First-principles data

Q: What does GGA-PBEsol give for Mg2HgZn5Se8 (P3m1) (+3% uniaxial strain along [11-20])?
A: The strain energy is 3.874 meV/atom and the σ (uniaxial, tension positive) is 1.699 GPa.

Task: estimate the r2SCAN+rVV10 result for tetragonal CoCdS2 (P-4m2) (remark: not the ground state).
Answer: formation enthalpy -0.35 eV per atom

Q: What does r²SCAN give for tetragonal GaNi2Mo (P4/mmm)?
A: The basal-plane ρe-ph at 300 K is 18.14 μΩ·cm, the c-axis resistivity due to electron-phonon scattering at 300 K is 21.39 μΩ·cm, the EPC constant λ is 0.540 and the mean free path le of conduction electrons at 300 K is 5.035 nm.

Q: What does revPBE0 give for BaSr2Sb2 (P-3m1)?
A: The calculated energy gap is 2.44 eV.